Formula & Space group & Case & Theory & Remark & Surface energy σ [J m-2] \\
\hline
ScWC & F-43m & (100) surface & r²SCAN & - & 1.7 \\
(1 1 0)-oriented monoclinic vanadium dioxide fluoride surface & #9 & - & r²SCAN & may be polar & 0.3 \\
Dy2WO6 & C2/c & (010) surface & r²SCAN & - & 1.2 \\
LiLa2Lu5Pd4 & P4/mmm & (001) surface & r²SCAN & - & 0.6 \\
RhSi2 & Fm-3m & (111) surface & r²SCAN & - & 1.1 \\
(1 0 0)-oriented dinickel orthosilicate spinel surface & - & - & r2SCAN+U & may be polar & 2.4 \\
(0 0 1)-oriented orthorhombic Rh2InP surface & #59 & - & r²SCAN & - & 1.2 \\
(01-18)-oriented rhombohedral B2AsP surface & #160 & - & r2SCAN+rVV10 & - & 2.0 \\